Computed values

| compound | case | method | remark | segregation energy from the same sort of site in bulk Al3Sc (negative if bound) (most stable site) [eV] |
|---|---|---|---|---|
| Si on the Al site at the Σ5 (310)[001] symmetric tilt grain boundary of L1_2 Al3Sc | 0.95 solutes per nm² of boundary | RPBE | not checked against measurements | -0.50 |